Computed values

[DFT (r2SCAN)] monoclinic ZrO₂ in P2₁/c, monoclinic, arsenic-on-oxygen substitution (As_O), O site with 3 Zr ligands, mean bond length 2.09 Å, net spin moment 1 μB when the charge is +6 and 0 μB when it is +5, metastable geometry at charge +6 (remark: it has rearranged away from the named sites; one charge is never the lowest (negative U); an unsure charge correction; one charge would lose its carrier to a band; the host also self-traps holes; such barriers missed their lab check, and real ones can be far lower): hole capture barrier E_b (classical, CCD, initial charge state q = +5) = 0.69 eV
[DFT (r2SCAN)] 4H-SiC in P63mc, Al on Si's site next to interstitial O, 4H polytype, charge +1, Cs symmetry, local vibrational mode: the 2nd highest of 4, mostly of atoms other than the defect's O and Al (remark: may lie within the host's longitudinal optical band): wave number within the harmonic approximation = 986 1/cm
[transition-state theory with Eckart tunneling on PW6B95-D3(BJ)//ωB97X-D3(BJ)] gas-phase ligand exchange between Sn(CH₃)Cl₃ and Al(CH₃)₃ to form Sn(CH₃)₂Cl₂ and Al(CH₃)₂Cl (remark: not checked against measurements; overstated, as the saddle lies below the reactants): log10 k_HPL at 100 °C (k in cm³/molecule/s) = -15.8, log10 k_HPL at 200 °C (k in cm³/molecule/s) = -15.7, log10 k_HPL at 300 °C (k in cm³/molecule/s) = -15.6, log10 k_HPL at 400 °C (k in cm³/molecule/s) = -15.5
[ωB97X-D3(BJ)] gaseous MnCp(C2Me2)(CO), name: (2-butyne)(carbonyl)(cyclopentadienyl)manganese (remark: a ground state's spin is unsure): Mn Hirshfeld charge = 0.13 e, cyclopentadienyl Hirshfeld charge q(Cp) = -0.02 e, Hirshfeld charge on the 2-butyne ligand = -0.01 e, total Hirshfeld charge of the carbon monoxide ligand = -0.10 e, net Hirshfeld spin population at the Mn site = 2.09, sum of Hirshfeld atomic spin populations over the Cp ligand = 0.07
[RPBE//rev-vdW-DF2] reaction Cu(hfac)2* → Cu(CF3C(O)CC(CF3)O)(hfac)* + H* on Al-terminated θ-CuAl2(001) precovered with 10.9 H per nm², 1.83 nm² cell, hfac: hexafluoroacetylacetonate (remark: the barrier may be too high, as the path starts above the reactants' lowest state; the surface itself rearranges; the layer rearranges into a higher form than its reference, and a lower one may exist; a lower path, on which other bonds change too, may exist; further bonds break past the saddle): E_TS − E(gas-phase reactant) = 2.39 eV, transition-state energy relative to that on the clean surface, both referenced to the gas phase = 3.33 eV
[ωB97M-V/C-PCM//B3LYP-D4] the aqueous cleavage of the Si-O bond of SiF3-OGa(OH)2(H2O) (a cluster model of a silicate of Ga) by acid hydrolysis with H3O⁺, 3 further explicit waters, etchant at 1 mol/L, associative path (remark: this method missed its lab check; includes the metal's uptake of water; the metal may hold too few waters; forms with a further bridge, which can be much lower, were left out): Gibbs free energy of the reactant complex relative to the separated reactants at 25 °C = -20.2 kJ/mol, G_rel of the 1st TS (forming Si–O bond, 25 °C, zero at separated reactants) = 10.9 kJ/mol, ΔG(INT1, adduct) at 25 °C relative to separated reactants = 0.6 kJ/mol, free energy of intermediate 2 (an adduct) with respect to the isolated reactants at 25 °C = -7.7 kJ/mol, TS3 Gibbs energy vs. free reactants (2 H transfers, 25 °C) = 15.9 kJ/mol, Gibbs free energy of the third intermediate (adduct) relative to the separated reactants at 25 °C = -10.6 kJ/mol
[hybrid DFT (HSE06)] bixbyite In₂O₃ in Ia3̄, cubic, iridium-on-indium substitution (Ir_In), In site, CN = 6 (O), d_avg = 2.18 Å, M = 3 μB (q = +3), 2 μB (q = +2) (remark: the host also self-traps holes; such barriers missed their lab check, and real ones can be far lower): hole capture barrier E_b (classical, CCD, initial charge state q = +2) = 0.05 eV, activation barrier for capture of a hole at charge +2, Marcus model = 0.05 eV
[r2SCAN+rVV10//rev-vdW-DF2] Si₂H₆* → 2 SiH₃* on Si-terminated NiSi₂(111) with 5.2 CH₂CHCH₂/nm² preadsorbed, surface cell area 1.15 nm² (remark: the same calculation in rev-vdW-DF2 missed its lab check on clean surfaces' barriers; the surface itself rearranges; the layer has a lower arrangement that the search missed; counts from the reactant's rearranged layer; the search may have missed a lower arrangement of the layer; no saddle, and the path may rise further): maximum of the proposed path's energy profile (separately adsorbed products set to zero) = 3.38 eV
[hybrid DFT (HSE06)] cubic ordered AlSb₀.₇₅As₀.₂₅ in P4̄3m, cubic, interstitial phosphorus (Pᵢ), ordered alloy (remark: a lower state may be missing; a further charge may be stable; this method missed its lab check): minimum stable charge state = -1 e
[RPBE//rev-vdW-DF2] surface reaction CHCHCCHCH* + O* ⟶ CHCHCCHC* + OH* on the Ir(100) slab (remark: a lower minimum lies just before the saddle): barrier height from the separately adsorbed reactants = 0.74 eV
[RPBE] single Hf adatom at a close-packed step of fcc Co(100) (remark: the adatom is metastable, as it's lower once it enters or rearranges the surface): nearest-neighbour distance to Co at the foot of the step = 2.51 angstrom, Bader charge at the foot of the step = 1.10 e, magnitude of the Hirshfeld-partitioned spin moment at the step foot = 0.62 Bohr magnetons
[RPBE on PBEsol geometries] cubic Au in Fm3̄m, cubic, Au monovacancy at a 1/2⟨110⟩ dislocation whose line makes an angle of 60° with its Burgers vector, b = 1/2⟨110⟩, line direction ⟨110⟩, slip plane (111), defect spacing of 8.7 Å along the line (remark: the same calculation in r2SCAN missed its lab check in other metals): binding energy to the dislocation (positive = attractive) = 0.03 eV